{"formula": "TiCoPtGa", "sg": "I-4m2", "case": "at 2 GPa", "xc": "HSE06 hybrid DFT", "density of states within about 0.2 eV of the Fermi energy [states/eV per atom]": 0.086}
{"formula": "ZnCd3As4O14", "sg": "C2", "xc": "HSE06 hybrid DFT", "theoretical VBM–CBM gap [eV]": 3.84}
{"formula": "Ga₃ScSe₂Te₄", "sg": "R3m, rhombohedral", "xc": "r2SCAN+rVV10", "V/N [Å³ per atom]": 26.1}
{"formula": "Mg2Cd3ZnSe6", "sg": "C222", "xc": "DFT (PBEsol)", "polycrystalline shear wave velocity [km s⁻¹]": 1.857, "Θ_D (elastic) [K]": 208.9}
{"formula": "ZnLiKO₂", "sg": "P3m1, trigonal", "xc": "MACE-MPA-0 (machine-learned potential)", "C44 [GPa]": 34.35, "ν (Hill average)": 0.253, "v_L (polycrystal) [km s⁻¹]": 5.711, "polycrystalline shear wave velocity [km s⁻¹]": 3.283, "Θ_D (elastic) [K]": 460.3}
{"formula": "wurtzite CdSe", "case": "ε_[112̄0] = +1.5%, uniaxial", "xc": "PET-MAD-S 1.6 (machine-learned potential)", "remark": "doubtful", "direction-averaged lattice contribution to the thermal conductivity at 300 K [W/m·K]": 7.420, "κ_L (⊥ c, 300 K) [W/m·K]": 7.118, "c-axis phonon thermal conductivity κ_ph at T = 300 K [W/m·K]": 8.023, "average lattice thermal conductivity of the isotopically pure crystal at 300 K [W/m·K]": 7.581, "lab value": "unstrained CdSe (P63mc): thermal conductivity 0.063 W/(cm K) (300 K); unstrained CdSe (hexagonal, point group 6mm, P63mc): thermal conductivity 6.2 W/(m K) (single crystal, in the basal plane, 293 K), thermal conductivity 6.9 W/(m K) (single crystal, along c, 293 K)"}
{"formula": "Ge₄S₆SeTe", "sg": "R3m, rhombohedral", "xc": "r2SCAN meta-GGA", "ΔH_f [eV/atom]": -0.17}
{"formula": "ordered Sc₀.₇₅Al₀.₂₅N", "sg": "I4/mmm, tetragonal", "case": "P = 2.5 GPa", "xc": "r2SCAN meta-GGA", "volumetric strain [%]": -1.100}